First-principles data

r2SCAN meta-GGA predicts that an O atom (bonded to 2 In and 1 Ga; 3.35 Å from the defect) at an O vacancy (charge 0; the missing O was bonded to 1 In, 1 Ga and 1 Zn; nearest metals Ga at 1.5 Å, Zn at 1.7 Å, In at 2.3 Å, Zn at 3.0 Å and Zn at 3.2 Å) in a-InGaZnO4 at a low density of 5.24 g/cm³ (remark: such values missed their lab check; a learned potential made the glass; the structure isn't a minimum in HSE06) has a nuclear quadrupole coupling constant C_Q of ¹⁷O of 3.20 MHz and an electric-field-gradient (EFG) asymmetry η of 0.15.